Computed values

## cubic Al [#225], {100}-microfaceted close-packed step (A step) on the (111) surface, non-reconstructed (335) vicinal slab, 1 ML step height, 9.0 Å terrace width
LDA on rescaled PBEsol geometries results
remark: such dipoles came out smaller than the few measured ones
step dipole moment per repeat unit (positive when it reduces the work function): -0.062 D

## isolated Sb⁰–Pt⁰ atom pair, lowest electronic state found, relative to the separated-atom limit
scalar-relativistic ωB97M-V results
remark: not checked against measurements; lacks spin-orbit coupling, which matters here
interaction energy ΔE_int at 2 Å: -0.591 eV
interaction energy ΔE_int at 2.2 Å: -2.466 eV

## amorphous phase of In-Ga-Zn-O with 2:2:1 cation stoichiometry, O atom (bonded to 1 In, 1 Ga and 1 Zn; 2.03 Å from the defect) at interstitial H (charge -1; as a hydroxyl; nearest metals Zn at 2.5 Å, In at 2.7 Å, Zn at 2.7 Å, In at 3.0 Å and Ga at 3.1 Å)
r2SCAN results
remark: not checked against measurements; a learned potential made the glass; metals trap two of the electrons, and in HSE06 such forms are almost never as stable as charge +1; without the cell's charged background, about 0.2 eV higher per unit of positive charge; with the core hole its sign may differ
initial-state oxygen 1s core-electron binding energy minus its mean value in the film without defects: -0.29 eV
initial-state O 1s core-level binding energy shift relative to the same atom in the defect-free structure: -0.09 eV

## near-interfacial V_O defect with one S atom added, a-Al2O3 on a-InGa3Zn2O8, d_int = 0.3 Å (in a-InGa3Zn2O8, from interface #1)
r2SCAN results
remark: one site in one model; includes a wider rearrangement of the stack; a lower structure may be missing; an unsure charge correction; not checked against measurements
detachment energy of sulfur as a free atom when the Fermi level lies at the valence band edge of amorphous InGa3Zn2O8: 1.97 eV

## gaseous NbCl5(PH3)
PBE0-D3(BJ) results
shortest Nb–Cl bond distance between the central atom and a ligand: 2.268 Å
d_max(Nb-Cl), center to ligand: 2.326 Å
central-atom-to-ligand Nb-P distance: 2.704 Å
partial charge on the central Nb from IAO population analysis: 1.22 e
QTAIM atomic charge q(Nb) at the central atom: 2.42 e

## amorphous phase of In-Ga-Zn-O with 5:1:6 cation stoichiometry, O atom (bonded to 3 In; 2.50 Å from the defect) at an O vacancy (charge 0; the missing O was bonded to 2 In, 1 Ga and 1 Zn; nearest metals Ga at 1.6 Å, In at 1.8 Å, Zn at 2.3 Å, In at 2.7 Å and In at 3.5 Å)
HSE06 on r2SCAN geometries results
remark: such values missed their lab check; a learned potential made the glass
C_Q(¹⁷O): 4.76 MHz

## bare ruthenium(0001), reaction HfCp(NMe2)3 → Hf(C5H5)(NMe2)2* + NMe2* (HfCp(NMe2)3 = (cyclopentadienyl)tris(dimethylamido)hafnium) at a full inhibitor layer of aniline (bound by aniline → C6H6N* + ½ H2; 1.9 per nm²), surface cell area 1.57 nm²
rev-vdW-DF2//r2SCAN+rVV10 results
remark: not checked against measurements
energy of the adsorbed products relative to the separated reactants: -0.39 eV

## the gas-phase reaction InH2(OSiMe3) → InH + SiMe3(OH)
transition-state theory on ωB97M(2)//PBE0-D3(BJ) results
remark: not checked against measurements
log10 of the high-pressure-limit rate constant in s⁻¹ at 200 °C: -7.5
log10 of the high-pressure-limit rate constant in s⁻¹ at 300 °C: -3.8
log10 of the high-pressure-limit rate constant in s⁻¹ at 400 °C: -1.2

## gas-phase negative ion formation via e⁻ + CF3CHF → CF3CH + F⁻, parent molecule: 1,2,2,2-tetrafluoroethyl radical
B2GP-PLYP-D3(BJ)//ωB97X-D3(BJ) results
remark: not checked against measurements
thermochemical onset at 0 K: 1.76 eV

## surface of amorphous Al2O3, initially clean, with HCl adsorbed at an areal density of 2.7 nm⁻², reaction HCl(g) → HCl(surface, split or whole), 1.11 nm² supercell
r2SCAN+rVV10 results
remark: not checked against measurements; a rebuilt layer, which a real surface needn't reach; one patch of a glass that a learned potential made
ΔEr averaged over coverage from 0 to this value: -2.04 eV
mean energy of reaction for raising the coverage from 0.9 per nm² to this value: -1.76 eV

## porous organosilica glass (SiCOH) with Me/Si = 2/3 (simulation cell: Si27C18O45H54), reaction Si-O + HBr → Si-Br + H-O of one molecule with one Si-O bond, at one 1.63 Å bond picked for a low product, with the attacked Si bonded to 3 O and 1 C, and the leaving O to 2 Si at an angle of 151° to the bond, at the transition state
r2SCAN+rVV10 results
remark: the glass is a bond-switching model
distance between the attacked Si and the leaving O: 1.92 Å
internuclear distance r between the attacked silicon and the bromine of the attacking molecule: 2.55 Å
separation of the migrating hydrogen from the molecule-derived bromine: 2.18 Å
d(O_leaving–H_transferred): 0.99 Å

## tetragonal (P42/nmc) Hf0.5Zr0.5O2 with Ce on 6.25% of the cation sites, clamped to the polar phase's (001) plane at 0% biaxial strain, in its own lowest orientation, one quasi-random Hf15Zr15Ce2O64 cell
r2SCAN+rVV10 results
remark: not checked against measurements
average high-frequency dielectric constant ε∞: 5.05